Calculated properties

- cubic cesium lead bromide (space group No. 221): r2SCAN mean electron effective mass 0.23 m_e
- B2NP (space group P3m1): rev-vdW-DF2 mean electron effective mass 0.42 m_e